First-principles data

## amorphous In-Zn mixed oxide with a molar In-to-Zn ratio of 5:1, O atom (bonded to 3 In and 1 Zn; 3.29 Å from the defect) at an O vacancy (charge +2; the missing O was bonded to 3 In; nearest metals In at 2.3 Å, In at 2.5 Å, In at 3.0 Å, In at 3.6 Å and In at 3.7 Å)
LAK on r2SCAN geometries results
remark: such values missed their lab check; a learned potential made the glass; includes a lasting rearrangement of the glass
C_Q(¹⁷O): -1.84 MHz

## 4H-SiC (P63mc) doped with beryllium to 1.3×10²¹ cm⁻³ (2.78% of the carbon sites), periodic neutral impurity centers of 3m symmetry, pseudo-cubic site with a first shell of 4 Si, pristine r2SCAN lattice vectors, non-SOC calculation
HSE06 on r2SCAN geometries results
remark: not checked against measurements; another form is close in energy, and other methods may prefer it; the valence band edge is ill-defined
calculated band centre of the minority-spin Be p impurity band in the band gap above the VBM: 1.39 eV
calculated lower edge of the minority-spin Be p in-gap level relative to the valence band maximum: 1.35 eV
calculated top of the minority-spin Be p impurity band in the band gap, measured from the valence band maximum: 1.41 eV
filling of the minority-spin Be p level in the gap: 25 %
Be weight of the minority-spin Be p gap level: 28 %

## the reaction Ru(acac)3* → Ru(CH3C(O)CHC(CH2)O)(acac)2* + H* on Ru(0001) precovered with 3.1 C2H5 per nm², 1.59 nm² cell, acac: acetylacetonate
harmonic transition-state theory on RPBE//rev-vdW-DF2 results
remark: any barrier to entering the layer is left out; may be too fast, as any rise to the separated fragments isn't counted
common logarithm of the reaction probability per surface collision from the gas phase at 300 °C, layer blocking not included: -32.5

## amorphous InGaZnO4 of low density (5.24 g/cm³), O atom (bonded to 1 In and 3 Zn; to 2 In and 2 Zn without the defect; 3.70 Å from the defect) at interstitial H (charge +1; as a hydroxyl; nearest metals Ga at 2.4 Å, Ga at 2.6 Å, In at 2.8 Å, In at 3.1 Å and Zn at 3.3 Å)
DFT (r2SCAN) results
remark: such values missed their lab check; a learned potential made the glass; includes a lasting rearrangement of the glass
C_Q(¹⁷O): -2.83 MHz
asymmetry parameter of the nuclear quadrupole interaction: 0.39

## Al7BN8 (Cm), potassium in an interstitial position (K_i), ordered alloy
r2SCAN with HSE06 band edges results
remark: a lower state may be missing; the guest may have taken a host atom's site; the carriers may be the host's own; the host's gap may be too narrow
transition level ε(+1/0) measured from the VBM: 3.63 eV
donor ionization energy (+1/0): 1.45 eV

## Nb2N (P-31m), vacancy-mediated osmium diffusion, substitutional on the Nb site, paired with V_Nb
DFT (r2SCAN) results
remark: not checked against measurements; activation energies built on it missed their lab check
migration barrier within the (001) plane: 3.06 eV
Em (3D), upper bound: 3.66 eV
peak energy of the highest impurity–vacancy exchange step, measured from the most strongly bound impurity–vacancy pair: 2.48 eV

## GaN, lithium–boron complex (Li_i–B_Ga), charge +1, atom: N with 1 B at 1.68 Å, 3 Ga at 2.01 to 2.05 Å and 1 Li at 2.29 Å, 1.7 Å from the defect
HSE06 ΔSCF on r2SCAN geometries results
remark: such values missed their lab check
N 1s core-level shift (CLS) referenced to the ideal bulk crystal: 0.71 eV

## Al2SbAs (P-4m2), interstitial Ni, an ordered alloy, with the pure elements as reservoirs
r2SCAN+rVV10 with HSE06 band edges results
remark: a lower state may be missing; not checked against measurements
formation energy (EF = Eg/2): 1.19 eV
defect charge state q (EF at midgap): 0.00 e

## pristine (-111) facet of m-ZrO2, surface Zr atom (bonded to 6 O, and to O of the adsorbate; 1.4 Å below the adsorbate-free surface's top heavy atom; one of 3 alike) beside intact adsorbed dicobalt hexacarbonyl tert-butylacetylene, adsorption density 0.75 nm⁻²
HSE06 ΔSCF on r2SCAN+rVV10 geometries results
remark: its lab check passed, but had no case like this; at best metastable, as a reacted form is lower; less sure, as electrons probably drifted into a level that the hole pulls down; less sure for a transition metal in a compound
XPS chemical shift of Zr 3d5/2 from the substrate component: 0.07 eV

## gaseous GaH2(NEtMe), name: (ethylmethylamido)dihydridogallium
G0W0@ωB97X-D3(BJ)//ωB97X-D3(BJ) results
EB of occupied level 1 (numbered from the HOMO, degenerate levels grouped): 8.5 eV

## amorphous phase of In-Ga-Zn-O with 1:4:1 cation stoichiometry, O atom (bonded to 3 Ga and 1 Zn; to 2 Ga and 1 Zn without the defect; 3.65 Å from the defect) at an O vacancy holding two H (charge +2; as one H on metal and a hydroxyl; the missing O was bonded to 3 Ga; nearest metals Ga at 1.5 Å, Zn at 2.9 Å, Ga at 3.0 Å, Ga at 3.0 Å and Ga at 3.0 Å)
LAK on r2SCAN geometries results
remark: such values missed their lab check; a learned potential made the glass; includes a lasting rearrangement of the glass
C_Q(¹⁷O): 3.71 MHz

## ZnO in the P63mc structure containing 5.9×10²⁰ manganese impurities per cubic centimeter on 1.39% of the zinc lattice positions, neutral dopants in a periodic supercell, undoped r2SCAN lattice parameters, without SOC
TASK on r2SCAN geometries results
remark: not checked against measurements; one dopant per cell can't show mixed charge states
free carriers per dopant in the host bands: 0.00